HSE06 predicts that a vacancy–Te defect pair (V_Ga–Te_As) in ZB gallium arsenide (charge 0, spin 1, about C3v symmetry, nucleus: Ga with 4 As at 2.45 to 2.46 Å, 4.85 Å from the atom with the most spin, mean of 3 alike) (remark: the ground state is unsure; probably depends on the cell's size; the isotropic part lacks core polarization) has a ⁶⁹Ga isotropic hyperfine coupling of -6.91 MHz and an anisotropic part (A∥ − a_iso)/2 of the ⁶⁹Ga hyperfine interaction of 0.15 MHz.